With r2SCAN meta-GGA, we obtain for AcBiCd2O6 [#146] (R3 site ordering, fraction of unlike pairs = 50%) a volume of 15 Å³/atom. Calculations on Ag3CuSe2 [#155] ((11-20) plane strained biaxially by -1.5%) with DFT (PBEsol) yield a density of states within about 0.2 eV of the Fermi level of 0.053 states/eV per atom, an energy relative to the unstrained cell of 2.871 meV/atom and a mean in-plane stress, positive in tension of -1.512 GPa. Calculations on Re3P [I-4] with HSE06 hybrid DFT (remark: doubtful: it includes the strain energy of another functional's geometry) yield an energy of formation of -0.1 eV/atom. With B3PW91, we obtain for Hg2SSe3Zn2 [#156] (under biaxial strain of +2.4% in the (0001) plane, other dimensions fixed) a calculated band gap of 1.0 eV. Calculations on As2La2SSc4 [#8] ((001) plane strained biaxially by -2.4%) with rMS-RPBEl yield a density of states within about 0.2 eV of the Fermi level of 0.863 states/eV per atom. Calculations on Ge3PbTe4 [#160] (at 2 gigapascals) with PBEsol0 yield a calculated smallest direct gap of 1.606 eV and a median energy of the optical transitions of 3.092 eV. Calculations on AuCu6Sn [#187] with DFT (PBEsol) yield an energy of formation of 0.0 eV/atom. Calculations on F6K2LaNa [#124] with HSE06 hybrid DFT yield a volume of 18 Å³/atom. Calculations on Ge3N4O2Si [#1] ((001) plane strained biaxially by +3%) with r2SCAN meta-GGA yield a mean in-plane stress, positive in tension of 7.111 GPa. With SevenNet-l3i5 (machine-learned potential), we obtain for La3Mg4Tb [#123] an energy of formation of -0.1 eV/atom. With r2SCAN meta-GGA, we obtain for GaSi3Sr4 [#25] (under uniaxial strain of +1% in the [001] direction, other dimensions fixed) a mean distance to the nearest neighbour of 2.911 Å, a shortest distance from Ga to its first shell of neighbours of 2.553 Å and a longest distance from Ga to its first shell of neighbours of 2.553 Å. With vdW-DF-cx, we obtain for Cs2F6Mn [#164] ((0001) plane strained biaxially by +2%) a net moment of 0.3 μB/atom. Calculations on GaSeTeTl [#160] with DFT-LDA (remark: doubtful: it includes the strain energy of another functional's geometry) yield an energy of formation of -0.2 eV/atom. Calculations on Ag4Si3Sr2 [#119] with DFT (PBEsol) yield a volume of 21 Å³/atom. With DFT (PBEsol), we obtain for AsLi2S4Tl [#121] ((100) plane strained biaxially by +1.5%) a volume of 22 Å³/atom. Calculations on Ru5Al3 [Cmmm] with PET-OMat-S (machine-learned potential) (remark: not the ground state) yield an energy of formation of -0.4 eV/atom.